Calculations on a polar o-phase (Pca21) HfO2 (001) film with 6 layers of metal ions and vacuum on both sides (polar axis along c, 1×2 cell, OH⁻ added to the positive face and H⁺ to the negative face, 3 of each per 52 Å² cell) with r2SCAN+rVV10 (remark: not checked against measurements) yield a mean cation–O bond length for 2-coordinate O on the positively polarized surface of 1.99 Å, an average Bader charge of 2-fold coordinated O on the positive polar surface of -1.27 e, a mean cation–O bond length for 3-coordinate O on the positively polarized surface of 2.06 Å, an average Bader charge of 3-fold coordinated O on the positive polar surface of -1.29 e, a mean cation–O bond length for 4-coordinate O on the positively polarized surface of 2.20 Å and an average Bader charge of 4-fold coordinated O on the positive polar surface of -1.35 e.
With r2SCAN+rVV10, we obtain for a polar o-phase (Pca21) Hf0.5Zr0.5O2 (110) film with 8 layers of metal ions and vacuum on both sides (unpassivated surfaces, 2×1 in-plane supercell, polar direction c, Hf and Zr ordered in alternate layers) (remark: not checked against measurements) a ⟨dM–O⟩ for surface μ_2-O of 2.00 Å, a Bader partial charge averaged over surface oxygen atoms bridging 2 cations of -1.26 e, a ⟨dM–O⟩ for surface μ_3-O of 2.11 Å and a Bader partial charge averaged over surface oxygen atoms bridging 3 cations of -1.31 e.